Calculated properties

BCoNi in No. 46
functional: PET-OMat-S (machine-learned potential)
ΔH$_f$: -0.24 eV/atom

GeMn$_3$Ni$_3$P$_2$ in No. 174
functional: DFT-PBE
ΔH$_f$: -0.47 eV/atom

Ba$_2$O$_6$RuTi in No. 123
functional: rVV10
ΔH$_f$: -2.68 eV/atom

Fe2CoPd in R3m
functional: DFT-PBE
ΔH$_f$: 0.08 eV/atom